Calculated properties

At the HSE06 on r2SCAN geometries level, a Zn atom (bonded to 4 O; 2.86 Å from the defect) at an O vacancy holding one H (charge +1; as H on metal; the missing O was bonded to 1 In, 1 Ga and 2 Zn; nearest metals Zn at 2.1 Å, Ga at 2.1 Å, In at 2.1 Å, Zn at 2.3 Å and Zn at 3.3 Å) in amorphous form of InGaZnO4 (remark: such values missed their lab check; a learned potential made the glass) shows a quadrupole coupling C_Q of ⁶⁷Zn of 22.2 MHz.